[HSE06] WO₂F₂ in Cmcm: calculated band gap Eg = 3.93 eV
[GW (G0W0 from r2SCAN)] Bi3SbSe2Te4 in Pm, +2% biaxial strain in the (010) plane, other dimensions held: calculated band gap Eg = 0.72 eV
[HSE06] ScFeC2 in P4/nmm: calculated band gap Eg = 0.00 eV
[DD-RSH-CAM] barium titanium oxide BaTiO₃ in Amm2: calculated band gap Eg = 4.86 eV [expt.: BaTiO3 (P4mm): band gap = 3.3 eV (n-type)]
[rev-vdW-DF2] SO₃ in P2₁/c, +6.75% shear deformation between [001] and [010]: calculated band gap Eg = 5.05 eV
[HSE06+D3(BJ)] MgAl2GeO6 in P-3m1: calculated band gap Eg = 1.62 eV
[HSE06] lead tin zinc telluride Pb₂SnZn₂Te₅ in R3m: calculated band gap Eg = 0.00 eV
[HSE06] intermetallic TaW₂Al in Fm3̄m: calculated band gap Eg = 0.00 eV
[r2SCAN+rVV10] Ge₄SiC₅ in R3m, 4 GPa: calculated band gap Eg = 0.00 eV
[HSEsol] intermetallic Sc₅Ag₄Zn in P4/mmm: calculated band gap Eg = 0.00 eV
[PBEsol] barium strontium aluminum fluoride BaSrAl₂F₁₀ in Imm2 (remark: doubtful: it relaxed to a cell whose proportions differ from the given one's by over 8%): calculated band gap Eg = 5.45 eV
[HSE12s] indium oxide InO in Immm: calculated band gap Eg = 1.80 eV
[HSE06+D3] C₈H₄N₂Se₂ in P2₁/c, 1.5 GPa: calculated band gap Eg = 3.57 eV
[PBE0] C₂H₆Se₆ in P2₁/c, uniaxial strain ε = -1.5% along [010]: calculated band gap Eg = 2.04 eV
[Hartree-Fock] SrB2PtO6 in R-3, -1.2% biaxial strain in the (0001) plane: calculated band gap Eg = 13.50 eV
[LDA] GaB₂NAs₂ in P3m1 (remark: doubtful: the gap is so narrow that the bands may be crossed or inverted): calculated band gap Eg = 0.09 eV
[BEEF-vdW] In2Se in P63/mmc: calculated band gap Eg = 0.00 eV
[v2-sregTM] LuGeSi in Cmcm: calculated band gap Eg = 0.00 eV
[PBEsol] L12 VRh₃, +0.8% equibiaxial strain in (001): calculated band gap Eg = 0.00 eV
[LDA] AuCl3 in P21/c: calculated band gap Eg = 0.90 eV
[optB88-vdW] uranium gold arsenide UAuAs₂ in P4/nmm: calculated band gap Eg = 0.00 eV
[r²SCAN] brookite TiO₂ in Pbca, +0.75% equibiaxial strain in (001): calculated band gap Eg = 2.67 eV [expt.: unstrained TiO2 (brookite, Pbca): band gap = 3.0 eV]
[r²SCAN] NaPdAu₃C₆N₆ in P312, 12 GPa: calculated band gap Eg = 0.00 eV
[v2-sregTM] lead tin mercury selenide PbSn₄HgSe₆ in P2/m, +3% equibiaxial strain in (010): calculated band gap Eg = 0.00 eV
[r²SCAN] Mg4IrNiIn2 in P-6m2, on the lattice of Mg4IrPtIn2: calculated band gap Eg = 0.00 eV
[PBEsol+D3] Sn2SeSO10 in C2, at 6 GPa: calculated band gap Eg = 2.75 eV
[DD-RSH-CAM] silver rubidium potassium chloride AgRbK₂Cl₄ in P2/m: calculated band gap Eg = 6.80 eV
[PBEsol+D3(BJ)] C₆H₈As₂ in P2₁/c, 8 GPa: calculated band gap Eg = 0.73 eV
[r2SCAN+D3(BJ)] C12H16CdN2O8 in C2/m, at 3 GPa: calculated band gap Eg = 3.38 eV
[HSE06] Cs3KRb2O6 in Imm2, +2.4% biaxial strain in the (001) plane, other dimensions held: calculated band gap Eg = 3.02 eV
[SCAN0] MgGa2SnO6 in P-3m1: calculated band gap Eg = 3.13 eV
[HSE06] TaTi₃Si₄C₈ in R3m, 6 GPa: calculated band gap Eg = 0.00 eV